DFT results

crystal	case	functional	remark	smallest bonded N–Ga distance [angstrom]	max. N-Ga bond distance [angstrom]	distance from surface N to the bonded Ga atom of the adsorbate [angstrom]
clean GaN(10-10) surface	surface N atom (bonded to 3 Ga, and to Ga of the adsorbate; level with the adsorbate-free surface's top heavy atom) beside intact adsorbed GaMe3, adsorption density 1.01 nm⁻²	r²SCAN+rVV10	at best metastable, as a reacted form is lower	1.86	1.93	2.09